Simulation summary

compound  space group  method  stiffness matrix element C44 [GPa]  stiffness matrix element C55 [GPa]  stiffness matrix element C66 [GPa]  stiffness matrix element C15 [GPa]  stiffness matrix element C25 [GPa]  stiffness matrix element C35 [GPa]
La2AsN  P2/c, no. 13  r²SCAN+rVV10  29.6  38.4  10.4  -7.4  1.0  3.6